Simulation summary

TiSn2C3 (P63mc)
functional: PET-MAD-S 1.6+D3(BJ) (machine-learned potential)
volume: 14.9 Å³ per atom

AuBe5-type HfNi5
functional: r²SCAN
remark: without LO-TO splitting
highest zone-center phonon: 410 cm⁻¹

ordered K2S0.5Se0.5 (R-3m)
functional: LDA
remark: doubtful: it includes the strain energy of another functional's geometry
formation energy: -1.15 eV per atom

GaPOSe2S (P1)
functional: PBEsol
hole mass (harmonic mean over directions): 1.293 m_e
shear modulus (Hill average): 16.86 GPa
Young's modulus (Hill average): 40.90 GPa
highest zone-centre vibration of the computed cell: 935.4 cm⁻¹
energy of mixing from GaPOS3 and GaPOSe3 in the P1 structure: 1.559 meV/atom
Poisson's ratio (Hill average): 0.213